DFT results

At the DFT (r2SCAN) level, Ge1 La1 Pd1 Si1 (Cmcm) shows a volume-normalized absorption cross section of a small nanosphere in water (400–700 nm) of 17 μm²/μm³ and a volume-normalized absorption cross section of a small nanosphere in water (700–1350 nm) of 6.7 μm²/μm³.

At the DFT (r2SCAN) level, Ir1 Sn2 (Fm-3m) shows a volume-normalized absorption cross section of a small nanosphere in water (400–700 nm) of 20 μm²/μm³ and a volume-normalized absorption cross section of a small nanosphere in water (700–1350 nm) of 6.9 μm²/μm³.

At the DFT (r2SCAN) level, Ag2 As1 S4 Sn1 (P1) shows a volume-normalized absorption cross section of a small nanosphere in water (400–700 nm) of 9.2 μm²/μm³ and a volume-normalized absorption cross section of a small nanosphere in water (700–1350 nm) of 5.3 μm²/μm³.

According to DFT (r2SCAN), Sc2Rh5GeSi2 (P4/mbm) has a volume-normalized absorption cross section of a small nanosphere in water (400–700 nm) of 14 μm²/μm³ and a volume-normalized absorption cross section of a small nanosphere in water (700–1350 nm) of 4.8 μm²/μm³.

At the DFT (r2SCAN) level, Au4 Ga4 Sr1 (P4_2/nmc) shows a volume-normalized absorption cross section of a small nanosphere in water (400–700 nm) of 16 μm²/μm³ and a volume-normalized absorption cross section of a small nanosphere in water (700–1350 nm) of 3.6 μm²/μm³.

According to DFT (r2SCAN), Au2 La4 Pd5 (P2/m) has a volume-normalized absorption cross section of a small nanosphere in water (400–700 nm) of 15 μm²/μm³ and a volume-normalized absorption cross section of a small nanosphere in water (700–1350 nm) of 7.8 μm²/μm³.

According to DFT (r2SCAN), Mo1 Ta2 Ti4 (P-1) has a volume-normalized absorption cross section of a small nanosphere in water (400–700 nm) of 14 μm²/μm³ and a volume-normalized absorption cross section of a small nanosphere in water (700–1350 nm) of 4.3 μm²/μm³.

According to DFT (r2SCAN), Ag3 Ga1 Sc4 (P4/mmm) has a volume-normalized absorption cross section of a small nanosphere in water (400–700 nm) of 23 μm²/μm³ and a volume-normalized absorption cross section of a small nanosphere in water (700–1350 nm) of 8.2 μm²/μm³.